{"formula": "K₅AuCl₄", "sg": "C2/m", "xc": "PBEsol", "lowest optical phonon at the zone centre (negative if imaginary) [cm⁻¹]": 39.51, "mean electronic relative permittivity": 2.697, "long-wavelength refractive index (mean over directions)": 1.642}
{"formula": "TiCoSi", "sg": "P-62m", "xc": "PBEsol", "lowest optical phonon at the zone centre (negative if imaginary) [cm⁻¹]": 98.15}